Simulation summary

Zr8Pt4Zn3Hg (space group Immm), +1.5% equibiaxial strain in (001) | r2SCAN | density of states within about 0.4 eV of the Fermi energy 0.825 states/eV per atom | ΔE vs. the undeformed cell 3.628 meV/atom | half-trace of the in-plane stress tensor (compression negative) 2.473 GPa
MgSc3O (space group Cmmm) | r2SCAN | density of states within about 0.2 eV of the Fermi energy 0.570 states/eV per atom